Calculated properties

According to r²SCAN, monoclinic ordered Rb0.5Na1.5Lu2HfO6 (space group C2/m) has a modulus of rigidity of 33 GPa and an E-modulus of 84 GPa. At the r2SCAN+rVV10 level, trigonal SnNaP (space group P3m1) shows a cell volume per atom of 25 Å³ per atom. According to r²SCAN, the (10-12) surface of hexagonal CuBaGe (space group P6_3/mmc) has an E_vac − E_F of 3.0 eV. At the r²SCAN level, monoclinic BiSbO2S (space group P2_1) shows a cell volume per atom of 22 Å³ per atom.